Simulation summary

| compound | space group | case | functional | remark | result |
|---|---|---|---|---|---|
| hydroxylated α-Al2O3(0001) surface bearing 15.3 bridging OH per nm² | - | reaction O-AlMeCl* + N2O → O-AlCl(OMe)* + N2 (oxidant's insertion; following O-H* + AlMe2Cl → O-AlMeCl* + CH4; the grafted Al is bonded to one O and two OH of the surface), 1.37 nm² surface cell | rev-vdW-DF2//r2SCAN+rVV10 | not checked against measurements | adsorption energy before reaction (negative if bound) -0.32 eV; reaction energy (from the separated reactants to the separated products) -3.31 eV; reaction energy (from the separated reactants to the adsorbed products, before desorption) -3.47 eV; desorption energy of the gaseous product 0.16 eV |
| dissociation of adsorbed MoOCl3 into adsorbed MoCl3 and O on CO-precovered Mo(110) (10.7 CO per nm²) | - | 1.12 nm² surface supercell | optB88-vdW//rev-vdW-DF2 | the same calculation in rev-vdW-DF2 missed its lab check on clean surfaces' barriers; the saddle has no imaginary mode on a rigid slab; an earlier saddle may be higher | energy of the transition state relative to the gas-phase reactant -0.58 eV; energy of the transition state less that on the clean surface, both relative to the gas 4.17 eV |
| β-Ga2O3 | C2/m | complex of N replacing O and Mg replacing Ga, charge +3, spin 1/2, on the O site with 3 Ga at a mean 1.91 Å and the Ga site with 6 O at a mean 2.00 Å, about C1 symmetry, nucleus: N with 2 O at 1.34 Å and 1 Ga at 2.17 Å, part of the defect and with the most spin | PBEsol on HSE06 geometries | - | isotropic ¹⁴N hyperfine coupling a 27.9 MHz; axial ¹⁴N hyperfine coupling b (A∥ = a + 2b) 33.5 MHz; quadrupole coupling eQVzz/h of ¹⁴N 4.40 MHz; net spin on the atom (in its Voronoi cell) 0.567 electrons |
| homogeneous gas-phase protolytic reaction between Sn(NH2)3Cl and NH3 producing Sn(NH2)4 and HCl | - | - | collision-limit rate theory on PW6B95-D3(BJ)//ωB97X-D3(BJ) | the same calculation in ωB97M-V missed its lab check on rates; no saddle was found, and the real rate may be far lower | log10 of an upper bound on the rate constant in cm³ molecule⁻¹ s⁻¹ (100 °C, high-pressure limit) -23.9; log10 of an upper bound on the rate constant in cm³ molecule⁻¹ s⁻¹ (200 °C, high-pressure limit) -20.8; log10 of an upper bound on the rate constant in cm³ molecule⁻¹ s⁻¹ (300 °C, high-pressure limit) -18.8; log10 of an upper bound on the rate constant in cm³ molecule⁻¹ s⁻¹ (400 °C, high-pressure limit) -17.4 |
| Te-doped BAs (F-43m, 6.25% of As sites substituted, 2.3×10²¹ cm⁻³) | - | neutral dopants in a periodic supercell, undoped r2SCAN lattice parameters, without SOC | r2SCAN | the same calculation in HSE06 missed its lab check | Fermi level above the valence band edge 1.737 eV; optical effective mass of the electrons 0.407 m_e; unscreened plasma energy 2.78 eV |
| β-Si3N4(0001) with 6.0 NH2/nm² and 6.0 NH/nm² | - | band of the antisymmetric deformation of CH3 bonded to N (4 modes per cell) at the reacting site after the step N-Hf(NH2)(NMe2)2* + NH3 → N-Hf(NH2)2(NMe2)* + HNMe2 (earlier: Hf(NMe2)4 binds at N-H and loses NMe2 as HNMe2, then NH3 replaces the grafted group's NMe2 with NH2, releasing HNMe2), 1.5 nm² supercell | PBEsol | such values missed their lab check in r2SCAN+rVV10; another conformer than in r2SCAN+rVV10; the product may have lower forms | harmonic wavenumber (intensity-weighted mean) 1404 cm-1 |
| the reaction WOF4* → WOF3* + F* on Si-terminated tetragonal WSi2(112) precovered with 14.5 F per nm² | - | 1.24 nm² cell | harmonic transition-state theory on RPBE//rev-vdW-DF2 | the layer has a lower arrangement that the search missed; the surface itself rearranges; the layer rearranges into a higher form than its reference, and a lower one may exist; may include a further rebuilding of the surface; may be too fast, as any rise to the separated fragments isn't counted | log10 of the reaction probability per collision from the gas (300 °C, if the layer doesn't block it) -30.2 |
| surface reaction Al(Me-amd)(CH3)2* ⟶ Al(CH3)2* + Me-amd* on a Co(0001) slab | - | Me-amd: N,N'-dimethylacetamidinate | harmonic transition-state theory on r2SCAN+rVV10//rev-vdW-DF2 | the same calculation in rev-vdW-DF2 missed its lab check on barriers | log10 of the forward rate constant in s⁻¹ (200 °C) 10.5; log10 of the forward rate constant in s⁻¹ (300 °C) 11.0; log10 of the forward rate constant in s⁻¹ (400 °C) 11.3; log10 of the backward rate constant in s⁻¹ (300 °C, per site at unit coverages) 11.3; log10 of the reaction probability per collision from the gas (300 °C) 0.0 |
| hexagonal GaN | - | complex of the Be interstitial and P replacing N, charge state +2 | r2SCAN | such values missed their lab check, which had only other elements | initial-state Ga 2p binding-energy shift from the perfect crystal (mean over 2 atoms 1.9 Å from the defect's centre) 1.13 eV; initial-state Ga 2p binding-energy shift from the perfect crystal (one atom 2.5 Å from the defect's centre) 1.47 eV; initial-state Ga 2p binding-energy shift from the perfect crystal (one atom 2.9 Å from the defect's centre) 1.02 eV; initial-state Ga 2p binding-energy shift from the perfect crystal (one atom 3.0 Å from the defect's centre) 0.77 eV; initial-state Ga 2p binding-energy shift from the perfect crystal (mean over 2 atoms 3.4 Å from the defect's centre) 1.24 eV; initial-state Ga 2p binding-energy shift from the perfect crystal (one atom 3.5 Å from the defect's centre) 0.68 eV |
| α-quartz SiO2(10-10) (7.6 vicinal silanols nm⁻²) | - | band of the rock of CH3 bonded to Si (mixed with the antisymmetric Si-C stretch of CH3 bonded to Si; the 2nd highest in wavenumber of 3 such; 2 modes per cell) at the reacting site after the step O-H* + SiMe3(NMe2) → O-SiMe3* + HNMe2, 1.3 nm² supercell | r2SCAN+rVV10 | not checked against measurements; the product may have lower forms | infrared intensity (per cell, field normal to the surface) 1.2 km/mol |
| tungstenite (WS2) | P6_3/mmc | C replacing S, spin magnetic moments of 0 and 1 μB in charge states 0 and -1, respectively | HSE06 + one-dimensional multiphonon theory | from an extrapolated curve; other routes probably dominate; such values missed their lab check badly, and real capture can be far faster | direct multiphonon capture cross-section at 300 K (electron capture at charge 0) 2e-24 cm²; direct multiphonon capture cross-section at 450 K (electron capture at charge 0) 5e-22 cm²; direct multiphonon capture coefficient at 300 K (electron capture at charge 0) 3.3e-17 cm³/s; direct multiphonon capture cross-section at 300 K (hole capture at charge -1) 8e-18 cm²; direct multiphonon capture cross-section at 150 K (hole capture at charge -1) 1.6e-18 cm²; direct multiphonon capture cross-section at 450 K (hole capture at charge -1) 3.8e-17 cm² |
| amorphous gallium zinc oxide with an atomic Ga:Zn ratio of 5:1 | - | O atom (neighbours Ga at 1.79 Å (which has 4 O), Ga at 1.96 Å (5 O), Zn at 1.97 Å (4 O)), defect-free, melt-quenched sample 8 | LAK ΔSCF on r2SCAN geometries | not checked against measurements; a learned potential made the glass | core-level O 1s binding-energy shift (relative to its element's mean in the defect-free film) -0.48 eV |
| diamond-cubic Ge | Fd-3m | C on Ge's site next to In on Ge's site, at the measured lattice, charge -1, C3v symmetry, local vibrational mode: the 2nd highest of 2, mainly a stretch of In-C | r2SCAN | - | isotope shift of the harmonic wavenumber (¹³C in place of ¹²C at the defect's C) -19.2 cm-1 |
| AlIn3As4 | P-43m | Li replacing Al, ordered alloy | DD-RSH-CAM | not converged with the cell's size | zero phonon line (electron capture at charge -1) 0.94 eV; relaxation energy (electron capture at charge -1) 0.35 eV; mean phonon energy (electron capture at charge -1) 24 meV; lower bound on the Huang Rhys factor (electron capture at charge -1) 14.3; classical barrier to nonradiative capture (electron capture at charge -1) 0.26 eV; emission peak if radiative (electron capture at charge -1) 0.60 eV |
| MgO | Fm-3m | complex of the H interstitial and Na replacing Mg, charge -1, spin 1/2, about C3v symmetry, nucleus: Mg with 6 O at 2.05 to 2.14 Å, 3.45 Å from the atom with the most spin, mean of 6 alike | r2SCAN on HSE06 geometries | this charge is never the stable one; the isotropic part lacks core polarization | isotropic ²⁵Mg hyperfine coupling a -0.36 MHz; axial ²⁵Mg hyperfine coupling b (A∥ = a + 2b) -0.13 MHz |
| elementary step SiH2I* → SiH2* + I* on the Si-terminated ZrSi2(021) surface, axes c < a < b | - | - | rev-vdW-DF2 | not checked against measurements; a pose with a barely broken bond is lower | reaction energy (each species adsorbed separately) -0.81 eV |
| WO3 (amorphous) | - | reaction W-O + H2O → W-OH + H-O of one molecule with one W-O bond, in the cleavage product of an individual 1.76 Å W–O bond chosen for a low-lying transition state, target W bearing 5 O, departing O shared by 2 W, bridging angle 126° | r2SCAN+rVV10 | a learned potential made the glass; other bonds change too; its cells are open ones, with large voids | Bader charge of the attacked W 3.04 e; Bader charge of the leaving O -1.32 e; Bader charge of the molecule's O -1.16 e; Bader charge of the transferred H 0.64 e |
| amorphous In-Ga-Zn oxide (In:Ga:Zn = 3:1:1) | - | O atom (bonded to 2 In and 1 Zn; to 2 In, 1 Ga and 1 Zn without the defect; 2.67 Å from the defect) at an O vacancy holding two H (charge +2; as one H on metal and a hydroxyl; the missing O was bonded to 2 In and 1 Ga; nearest metals Ga at 1.7 Å, In at 2.3 Å, In at 2.9 Å, In at 3.3 Å and Zn at 3.4 Å) | r2SCAN | not checked against measurements; a learned potential made the glass; includes a lasting rearrangement of the glass; without the cell's charged background, about 0.2 eV higher per unit of positive charge; with the core hole its sign may differ | initial-state O 1s binding-energy shift (relative to its element's mean in the defect-free film) 0.26 eV; initial-state O 1s binding-energy shift (relative to the same atom without the defect) -0.24 eV |
| TiO2 (amorphous) | - | reaction Ti-O + H2S → Ti-SH + H-O of one molecule with one Ti-O bond, breaking one 2.08 Å bond picked so that both TS and product lie low in energy, where the target Ti has 5 bonds to O and the outgoing O has 2 to Ti meeting at 143° | r2SCAN on r2SCAN+rVV10 geometries | the same calculation in r2SCAN+rVV10 missed its lab check on reaction energies; a learned potential made the glass; other bonds change too; the search is unsure in glasses with a metal; the attacked bond doesn't fully break; includes a lasting rearrangement of the glass | reaction energy (from the free gas and the empty glass, negative if favourable) 0.36 eV |
| amorphous phase of In-Ga-Zn-O with 2:1:3 cation stoichiometry | - | O atom (bonded to 1 Ga and 2 Zn; 3.69 Å from the defect) at an O vacancy (charge 0; the missing O was bonded to 1 In, 1 Ga and 1 Zn; nearest metals Ga at 1.7 Å, Zn at 1.7 Å, In at 2.2 Å, In at 3.0 Å and Zn at 3.3 Å) | r2SCAN | not checked against measurements; a learned potential made the glass; with the core hole its sign may differ | initial-state O 1s binding-energy shift (relative to its element's mean in the defect-free film) -0.23 eV; initial-state O 1s binding-energy shift (relative to the same atom without the defect) 0.00 eV |
| Si(111) with a monolayer of H (one on each outermost Si atom) | - | etch step (*Si)3Si(OH) + H2O(g) + NH3(g) → (*Si)2Si(OH)2 + *SiH + NH3(g) (H2O breaking the Si-Si back bond, with NH3 as the proton's relay), 1.15 nm² supercell | r2SCAN+rVV10 | the saddle covers only part of the step | zero-point correction to the activation barrier (from the adsorbed state) -0.09 eV; zero-point correction to the transition-state energy (relative to the separated reactants) 0.09 eV |
| amorphous HfO2 on an amorphous InGa3Zn2O8 substrate | - | added F atom (bonded to 2 Ga at 1.84 to 2.03 Å with an angle of 136°; 1.7 Å into the amorphous InGa3Zn2O8 from the interface) at an O vacancy with added 2 F (charge 0; 1.4 Å into the amorphous InGa3Zn2O8 from the interface) in a stack | r2SCAN ΔSCF on HSE06 geometries | atoms' shifts narrowly missed their lab check; one small model of the interface; includes a wider rearrangement of the stack | core-level F 1s binding energy (from the valence band maximum of amorphous InGa3Zn2O8, calibrated to one measured line) 683.64 eV |
| amorphous phase of In-Ga-Zn-O with 3:2:1 cation stoichiometry | - | O atom (bonded to 2 In, 1 Ga and 1 Zn at 1.89 to 2.28 Å), defect-free, melt-quenched sample 5 | LAK on r2SCAN geometries | such values missed their lab check; a learned potential made the glass | quadrupole coupling C_Q of ¹⁷O -2.46 MHz |
| one F atom on an unsupported h-BN monolayer with a 21.8° misorientation tilt boundary of five- and seven-membered rings bearing B–B bonds | - | where it lands from above, the relaxed defect's two sides differing and one being called the upper | rev-vdW-DF2 on r2SCAN+rVV10 geometries | - | net spin moment 1 μB |